Simulation summary

formula, symmetry, system, functional, remark, result
CCHCHC* → 2 CHC* on Ir(100), -, -, harmonic transition-state theory on optB88-vdW//rev-vdW-DF2, the same calculation in rev-vdW-DF2 missed its lab check on barriers, "log10 k_fwd (s⁻¹) at 200 °C 0.2; log10 k_fwd (s⁻¹) at 300 °C 2.5; log10 k_fwd (s⁻¹) at 400 °C 4.1; log10 of the reverse rate constant in s⁻¹ at 300 °C, per site at unit coverages -1.2"
short-circuited TiN(111)/Pca2_1-Hf₀.₅Zr₀.₅O₂(001)/TiN(111) heterostructure with each electrode terminated by its Ti plane, -, "8 cation planes thick, ordered alloy, rock-salt TiN strained to fit the film, abrupt single-domain model, polarization counted from cubic fluorite, with 1/2 H added for each outermost cation at its top interface, polarized away from the top interface, planes counted from the interface that the polarization points away from", r²SCAN+rVV10, not checked against measurements; the film became distorted at an interface, out-of-plane polar shift between the cation and anion sublattices at cation layer 2 0.25 Å; out-of-plane polar shift between the cation and anion sublattices at cation layer 3 0.26 Å; out-of-plane polar shift between the cation and anion sublattices at cation layer 4 0.26 Å; out-of-plane polar shift between the cation and anion sublattices at cation layer 5 0.26 Å; out-of-plane polar shift between the cation and anion sublattices at cation layer 6 0.26 Å; out-of-plane polar shift between the cation and anion sublattices at cation layer 7 0.17 Å
ZrSiO4, I41/amd, interstitial Al, r²SCAN with HSE06 band edges, a lower state may be missing; such peaks were too low in GaN, luminescence band maximum for radiative capture of a hole by the defect with charge +1 2.26 eV
wurtzite gallium nitride, "P6₃mc, #186", "(Fᵢ–Be_{Ga}) defect complex, charge -1, spin 1/2, about Cs symmetry, nucleus: N with 3 Ga at 1.87 to 1.92 Å and 1 F at 2.05 Å, with the most spin", r²SCAN on HSE06 geometries, -, ¹⁴N NQCC 3.48 MHz; integrated spin magnetization in the atom's Voronoi volume 0.749 electrons
amorphous gallium tin zinc oxide with Ga:Sn:Zn = 1:2:4, -, -, r²SCAN, a learned potential made the glass; not checked against measurements, share of linked metal-oxygen polyhedra that share a corner 80 %; share of linked metal-oxygen polyhedra that share an edge 19 %; share of linked metal-oxygen polyhedra that share a face 0 %
amorphous In-Zn oxide (In:Zn = 2:1), -, "In atom (bonded to 5 O; to 4 O without the defect; 3.74 Å from the defect) at an O vacancy with one H 3.3 Å away (charge -1; as H on metal; the missing O was bonded to 3 In and 1 Zn; the metals nearest to the vacant site are In at 1.8 Å, In at 1.9 Å, In at 2.0 Å, In at 3.4 Å and In at 3.5 Å)", LAK on r²SCAN geometries, "such values missed their lab check, which had only other elements; a learned potential made the glass; metals trap two of the electrons, and in HSE06 such forms are almost never as stable as charge +1", ¹¹⁵In quadrupolar coupling constant C_Q 249 MHz
Nb₂O₅ in the amorphous state, -, "reaction Nb-O + CH3OH → Nb-OCH3 + H-O of one molecule with one Nb-O bond, at one 2.05 Å bond picked as typical, with the attacked Nb bonded to 7 O, and the leaving O to 2 Nb at an angle of 110° to the bond, before the molecule comes", r²SCAN+rVV10, a learned potential made the glass, partial charge of the attacked niobium from Bader analysis 2.85 e; Bader charge on the leaving O atom -1.05 e
amorphous In-Ga-Zn oxide (In:Ga:Zn = 1:3:2), -, "Zn atom (bonded to 4 O; 3.59 Å from the defect) at interstitial H (charge +1; as a hydroxyl; nearest metals Ga at 2.4 Å, Zn at 2.6 Å, Ga at 2.7 Å, Ga at 2.9 Å and Zn at 3.0 Å)", HSE06 on r²SCAN geometries, such values missed their lab check; a learned potential made the glass, nuclear quadrupole coupling constant C_Q of ⁶⁷Zn -24.4 MHz